Computed values

* NH₃ adsorbed on AlN(101̄0), with one F on each top Al and one H on each top N, 1.08 intact molecules per nm²: RPBE-D3//r2SCAN+rVV10 (remark: not checked against measurements) adsorption energy (negative if bound) -0.61 eV